Calculated properties

| formula | case | functional | remark | result |
|---|---|---|---|---|
| adsorbed PH2 on the Si-terminated (011) facet of IrSi (axes chosen so that b < a < c) | - | rev-vdW-DF2 | - | shortest bond from adsorbate P to surface Ir 2.28 Å; P-H bond length within the adsorbate 1.42 Å |
| PCl3 adsorbed on the Ir(111)(2×2)-O surface with O in fcc hollows at 1/4 ML | associative (non-dissociative) adsorption at 0.98 nm⁻² | vdW-DF2 | at best metastable, as a reacted form is lower in r2SCAN+rVV10 | shortest bond from adsorbate P to surface Ir 2.25 Å |